With r2SCAN, we obtain for MnCoAl2 (I4/mmm) a shear modulus of 84 GPa and a Young's modulus of 210 GPa.
With r2SCAN, we obtain for ZrRh2Cu (P4/mmm) a shear modulus of 87 GPa and a Young's modulus of 227 GPa.
Calculations on MgSiAsP (I212121) with strained cells' stresses (r2SCAN) yield a longitudinal modulus, as AMSET was given it of 118 GPa.
With r2SCAN, we obtain for Ba2Pt (R-3m) a phonon-limited resistivity at 300 K along the best direction in r2SCAN of 20.99 μΩ cm, a ratio of the highest to the lowest resistivity by direction in r2SCAN of 1.14, a phonon-limited resistivity at 77 K by Ziman's formula in r2SCAN of 5.05 μΩ cm, a rise of the phonon-limited resistivity with temperature at 300 K in r2SCAN of 0.339 % per K, a Drude lifetime of the electrons at 300 K in r2SCAN of 33.1 fs and a plasma energy in r2SCAN of 2.60 eV.
Calculations on Sr5Mn5O13 (P4/m) with r2SCAN+U yield a shear modulus of 86 GPa and a Young's modulus of 213 GPa.
With HSE06, we obtain for CdSnSbP (Cc) a lattice thermal conductivity in its best direction at 300 K by the Boltzmann equation in HSE06 of 7.67 W/(m K).
With r2SCAN, we obtain for a (211)-oriented Ta2PtBe2 surface (P4/mbm) a work function of 4.51 eV.
Calculations on In7Te10 (R32) with r2SCAN+rVV10 yield a density of 5.59 g/cm³, an energy above competing phases of -2 meV/atom and a cohesive energy of 2.99 eV/atom.
Calculations on Ag2CrO4 (Pnma) with AMSET (on r2SCAN's bands) yield a mobility of electrons in the photodiode of 0.8 cm²/(V s) and a mobility of holes in the photodiode of 0.3 cm²/(V s).
Calculations on La4Si3 (I-43d) with HSE06 yield an energy of formation of -0.77 eV per atom.
With HSE06, we obtain for KZn4Sb3O12 (R3) a static permittivity of 9.6.
Calculations on the (11-26) surface of TiW7 (R-3m) with r2SCAN+rVV10 yield a surface energy of 4.25 J/m².
With ensemble Monte Carlo (on r2SCAN's valleys corrected by HSE06, with an input set by hand), we obtain for Ag2BeGeO4 (Pc) (bands: hse06, direction: fastest, kelvin: 600, field: 100, length: 50, screening: 0.022) (remark: with an input chosen by hand) a mean velocity of electrons over their first 50 nm at 100 kV/cm and 600 K of 1.60 10⁷ cm/s and an electron mobility along the field by Monte Carlo at 600 K of 280 cm²/(V s).
With r2SCAN, we obtain for a (111)-oriented Sr2Au3As surface (Fmmm) a surface energy of 0.58 J/m².
With Boltzmann equation in r2SCAN+U, we obtain for LaMoO3 (Pnma) (temperature: 300, grain: 50) a mean width of the phonons, as a share of their frequency, at 300 K by the Boltzmann equation in r2SCAN+U of 2.20 % and a share of the lattice thermal conductivity that is tunnelling between modes at 300 K by the Boltzmann equation in r2SCAN+U of 7.15 %.
Calculations on ScV2O6 (Cm) with r2SCANh (remark: the magnetic order is undecided) yield a net moment of 0.11 μB per atom.
Calculations on scandium aluminate (P63cm) with HSE06 yield an energy of formation of -3.43 eV per atom.
With r2SCAN with the gap of HSE06, with independent particles, we obtain for magnesium manganite (I41/amd) a film's extinction coefficient k at 193 nm of 0.88 and a film's refractive index n at 193 nm of 2.66.
With r2SCAN+rVV10, with independent particles, we obtain for Sc3ZrCu2 (P4/mmm) a film's extinction coefficient k at 248 nm of 2.12 and a film's refractive index n at 248 nm of 1.68.
With r2SCAN+rVV10, we obtain for BaPd2In2 (P4/nmm) a highest vibration at Γ, without the longitudinal shift of 166 cm⁻¹ and a lowest optical vibration of -19 cm⁻¹.
Calculations on NaZn2GaTe4 (I-42m) with AMSET without the carriers' screening of phonons (r2SCAN's bands fitted to HSE06's, with spin-orbit coupling) yield a share of polar phonons in the pure crystal's scattering of holes at 600 K of 95 %, a ratio of the best axis's peak power factor with holes at 600 K by AMSET to the worst axis's at that doping of 1.0, a peak power factor with holes at 600 K by AMSET along the best axis of 10.5 μW/(cm K²), a conductivity with 10¹⁹ holes per cm³ at 600 K by AMSET of 23 S/cm and a mobility with 10¹⁹ holes per cm³ at 600 K by AMSET of 14 cm²/(V s).
Calculations on the (021) surface of YAlC (Cmcm) with r2SCAN yield a surface energy of 1.56 J/m².
Calculations on a (331)-oriented Nb3W surface (Fm-3m) with r2SCAN yield a surface energy of 2.68 J/m².
Calculations on ZnGaPS (R3m) with HSE06+D3 yield a static permittivity of 9.4.